Computed values

crystal	symmetry	theory	remark	energy of mixing from Sb4SeTe5 and Bi4SeTe5 in the Imm2 structure [meV/atom]
Bi3SbSeTe5	Imm2	SevenNet-0 (machine-learned potential)	doubtful: the cell and its end members may not have kept one structure	2.104